Computed values

1. K2ZrCl4F2 (C2/m): HSE06 computed minimum vertical gap between the valence and conduction bands 4.96 eV, computed band gap in the presence of spin-orbit coupling 4.96 eV
2. CuFrCl3 (C2/c): HSE06 computed minimum vertical gap between the valence and conduction bands 2.73 eV, computed band gap in the presence of spin-orbit coupling 2.72 eV
3. Pb4Te3I2 (C2/m): r2SCAN+rVV10 computed minimum vertical gap between the valence and conduction bands 1.43 eV, computed band gap in the presence of spin-orbit coupling 0.53 eV
4. NiAgSrF6 (P21/c): HSE06 computed minimum vertical gap between the valence and conduction bands 1.76 eV